[DD-PBE0] substitutional chlorine impurity (Cl_O) in low-density (5.24 g cm⁻³) amorphous InGaZnO4, site average (remark: a learned potential made the glass; not checked against measurements; only 4 of 8 sites gave a value; a lower hop is often missed; one hop doesn't show how mobile it is; the sites that gave a value needn't be typical): lowest single-hop migration barrier of Cl, charge +1 = 1.54 eV
[r²SCAN] interstitial oxygen in amorphous indium gallium zinc oxide (In:Ga:Zn = 1:3:2), site average (remark: a learned potential made the glass; not checked against measurements; it may sooner change its charge at most sites; a lower hop is often missed): lowest single-hop barrier (charge 0, the O-O bond passes to another pair of O) = 1.03 eV
[HSE06] fluorine interstitial (F_i) in amorphous In-Zn oxide with In:Zn = 1:1, mean over 3 sites with 1 In + 1 Zn around the defect's anion (remark: a learned potential made the glass; not checked against measurements; a lower hop is often missed; one hop doesn't show how mobile it is): lowest single-hop migration barrier of F, charge -1 = 0.76 eV
[HSE06] fluorine interstitial (F_i) in amorphous Ga-Zn oxide with Ga:Zn = 1:5, site average (remark: a learned potential made the glass; not checked against measurements; a lower hop is often missed; one hop doesn't show how mobile it is): lowest single-hop migration barrier of F, charge -1 = 0.80 eV
[HISS] fluorine incorporated in place of oxygen in an amorphous oxide of In, Ga and Zn in the atomic ratio 2:2:1, site average (remark: a learned potential made the glass; not checked against measurements; a lower hop is often missed; one hop doesn't show how mobile it is): lowest single-hop migration barrier of F, charge +1 = 1.79 eV
[DD-PBE0] interstitial O in amorphous In-Ga oxide (In:Ga = 1:2), mean over sites (remark: a learned potential made the glass; not checked against measurements; it may sooner change its charge at some sites; a lower hop is often missed): lowest single-hop barrier (charge -2, the spare oxide ion moves on) = 1.09 eV